DFT results

compound & symmetry & case & experimental value & theory & remark & result \\
\hline
Cr$_7$Ga$_3$ & C2/m & +1.5% [010] uniaxial strain & - & PBEsol & doubtful & lattice parameter along the a axis 12.77 Å; b lattice parameter 4.069 Å; length of lattice vector c 5.043 Å; crystallographic density D$_x$ 7.583 g/cm³; mean distance to the closest neighbouring atom 2.439 Å; distance from chromium to the closest atom in its first coordination shell 2.374 Å \\
Al$_8$C$_2$S$_7$O & Cm & - & - & HSE06 & - & atomic volume 18.6 Å^3/atom \\
Hf$_3$VCo$_2$Ge$_3$ & Amm2 & - & - & PBEsol & - & Θ$_D$ (elastic) 363.6 K \\
Co$_2$Cu$_5$Ni$_5$ & C2/m & in the unit cell of Co$_2$Pt$_5$Ni$_5$ & - & r2SCAN+rVV10 & - & net spin moment 0.60 Bohr magnetons per atom \\
Rb$_2$TiClBr$_5$ & I4mm & - & - & r2SCAN0 & - & strong optical absorption onset E$_{onset}$ at 10 μm⁻¹ 4.033 eV; R at 589 nm 10.08 %; refractive index n (λ = 589 nm) 1.930; extinction coefficient at 589 nm 0.000; refractive index n (λ = 193 nm) 1.494; extinction coefficient at 193 nm 0.964 \\
Ba$_2$PbZr$_3$O$_9$ & C2 & +2.4% (100) biaxial strain & - & HSE06 & - & computed VBM–CBM gap 4.63 eV \\
CuInTe$_2$ & Pmn2$_1$ & -1.5% (001) biaxial strain & unstrained CuInTe2 (chalcopyrite, I-42d): band gap 1.01 eV & HISS & - & computed VBM–CBM gap 0.71 eV \\
Bi$_2$YS$_4$I & C2/m & - & - & PBEsol & - & avg. NN distance at the Y site (6 neighbors) 2.733 Å \\
V$_2$Os & P$\bar{3}$m1 & - & - & SevenNet-l3i5 (machine-learned potential) & - & elastic stiffness constant C$_{44}$ 26.52 GPa; ν$_{VRH}$ 0.398; longitudinal acoustic velocity (polycrystalline average) 4.973 km/s; polycrystalline transverse sound velocity 2.049 km/s; Θ$_D$ (elastic) 289.5 K \\
MgCd$_2$Zn$_3$Te$_6$ & Cm & -2.25% (010) biaxial strain & - & PBEsol & - & computed VBM–CBM gap 0.91 eV \\
Ag$_3$TiF$_7$ & Cm & - & - & HSE06 & - & computed minimum direct energy gap 3.205 eV \\
ZrNb$_2$Mn & P4/mmm & ε = +4.5% along [110], all other strain components zero & - & r2SCAN & - & density of electronic states g(E) within roughly 0.2 eV on either side of the Fermi level 0.931 states/eV per atom; average band velocity magnitude at E$_F$ 3.705 10⁵ m/s; E(ε) − E(0) 20.12 meV atom⁻¹; σ$_{uniaxial}$ (tensile > 0) 8.181 GPa \\
Fe$_4$Co$_2$PtNi$_3$ & Amm2 & at p = 12 GPa & - & r2SCAN & - & density of electronic states g(E) within roughly 0.2 eV on either side of the Fermi level 0.638 states/eV per atom; spin polarization around the Fermi energy -60.86 %; max. atomic spin moment m$_s$ 2.994 μB \\
SrCaSb & I4/mmm & - & - & HSE06 & - & computed VBM–CBM gap 0.64 eV \\
ordered RbKZnSn$_{0.5}$Si$_{0.5}$ & Amm2 & - & - & MACE-MPA-0 (machine-learned potential) & - & Voigt–Reuss–Hill shear modulus 3.90 GPa; VRH Young's modulus 10.64 GPa; ν$_{VRH}$ 0.365; longitudinal acoustic velocity (polycrystalline average) 2.424 km/s; polycrystalline transverse sound velocity 1.118 km/s; Θ$_D$ (elastic) 114.6 K \\
SrCa$_2$TeN$_4$ & Pmn2$_1$ & - & - & PBEsol & - & strong optical absorption onset E$_{onset}$ at 10 μm⁻¹ 3.027 eV; R at 589 nm 20.11 %; extinction coefficient at 589 nm 0.021; refractive index n (λ = 193 nm) 2.063; extinction coefficient at 193 nm 1.526 \\